rVV10 gives a 2D form of ClFeO₄W (space group P4/nmm, #129) (2-layer) (remark: not the ground state) a hole mass (harmonic mean over directions) of 2.708 m_e and a largest spin moment on one atom of 3.794 μB.
DFT (LDA) gives a 2D form of SSb₂Te₂ (space group R3̄m, #166) (layer count 1) a hole mass (harmonic mean over directions) of 0.208 m_e.
PBEsol+D3(BJ) gives ordered Mg₀.₂Zn₀.₈Se₀.₂Te₀.₈ (space group Cm, #8) a hole mass (harmonic mean over directions) of 0.233 m_e.
TASK gives AsAuKNaO₄ (space group I4̄, #82) a hole mass (harmonic mean over directions) of 3.006 m_e.
DFT-PBEsol predicts that NbO₁₀V₃ (space group P1, #1) (remark: doubtful: it relaxed to a cell whose proportions differ from the given one's by over 8%) has a hole mass (harmonic mean over directions) of 2.189 m_e and an energy of mixing from Nb2O5 and V2O5 in the C2/m structure of 21.71 meV/atom.
DFT (LDA) predicts that TiP2O6F2 (space group P-3m1) (remark: doubtful) has a hole mass (harmonic mean over directions) of 1.897 m_e.
DFT-r2SCAN predicts that Cd2ZnS2Te (space group Cm) (remark: doubtful) has a hole mass (harmonic mean over directions) of 0.606 m_e.
SCAN+rVV10 gives InIrMgZr (space group F4̄3m, #216) a hole mass (harmonic mean over directions) of 0.531 m_e.
DFT-r2SCAN predicts that CdHg₄MgS₆ (space group Cm, #8) has a hole mass (harmonic mean over directions) of 0.276 m_e, a shear modulus (Hill average) of 15.94 GPa, a Young's modulus (Hill average) of 43.86 GPa, an energy of mixing from CdHg2S3 and MgHg2S3 in the Cmc21 structure of 1.084 meV/atom, a Poisson's ratio (Hill average) of 0.376 and a longitudinal speed of sound in a polycrystal of 3.605 km/s.
AM05 gives KNb₂O₉Rb₂Ta (space group P3m1, #156) a hole mass (harmonic mean over directions) of 1.606 m_e and an energy of mixing from Rb2KNb3O9 and Rb2KTa3O9 in the P3m1 structure of 2.185 meV/atom.
DFT-r2SCAN gives FrLiPo (space group P4/nmm, #129) a hole mass (harmonic mean over directions) of 0.671 m_e.
DFT-PBEsol gives ordered Cd₀.₂Zn₀.₈S₀.₄Te₀.₆ (space group R3m, #160) a hole mass (harmonic mean over directions) of 0.202 m_e, a shear modulus (Hill average) of 23.45 GPa, a Young's modulus (Hill average) of 61.69 GPa, an elastic constant C11 of 92.00 GPa and an elastic constant C12 of 38.83 GPa.
HISS gives a sheet of CuS2C2O6F6 (space group P-1) (1 layer) a hole mass (harmonic mean over directions) of 1.902 m_e and a largest spin moment on one atom of 0.851 μB.
rVV10 gives a 2D form of SSeW (space group Pm, #6) (2-layer) a hole mass (harmonic mean over directions) of 1.108 m_e.
r2SCAN+rVV10 gives a 2D form of MgPSe₃ (space group R3̄, #148) (2-layer) a hole mass (harmonic mean over directions) of 0.553 m_e.
rSCAN predicts that AlAs₄GaSiZn (space group I4̄, #82) has a hole mass (harmonic mean over directions) of 0.218 m_e and an energy of mixing from ZnGa2SiAs4 and ZnAl2SiAs4 in the I-42m structure of 0.957 meV/atom.